r2SCAN+rVV10 gives an unsupported 10-cation-layer (111) slab cleaved from ferroelectric o-Hf₀.₅Zr₀.₅O₂ (Pca21) (polar axis c, Hf and Zr in alternate planes, bare) (remark: not checked against measurements) an effective coordination number in cation layer 7, counted from the positively polarized surface of 6.6, an effective coordination number in cation layer 8, counted from the positively polarized surface of 6.6, an effective coordination number in cation layer 9, counted from the positively polarized surface of 6.6 and an effective coordination number in cation layer 10, counted from the positively polarized surface of 5.6.